Simulation summary

Q: What does r2SCAN+rVV10 and r2SCAN give for CuCd$_{2}$GaTe$_{4}$ (space group No. 121)?
A: The main Raman peak position is 129 cm⁻¹, the area % of the strongest Raman peak is 72, the Raman efficiency of the strongest peak is 15000 ×10⁻⁹ per cm per sr, the differential Raman cross section per unit volume summed over all lines is 20000 ×10⁻⁹ per cm per sr and the average high-frequency dielectric constant ε$_{∞}$ is 9.47.

Task: estimate the r2SCAN+rVV10 and r2SCAN result for Se$_{2}$O$_{5}$ (space group No. 14).
Answer: main Raman peak position 208 cm⁻¹, area % of the strongest Raman peak 16, Raman efficiency of the strongest peak 880 ×10⁻⁹ per cm per sr, differential Raman cross section per unit volume summed over all lines 5400 ×10⁻⁹ per cm per sr and average high-frequency dielectric constant ε$_{∞}$ 3.40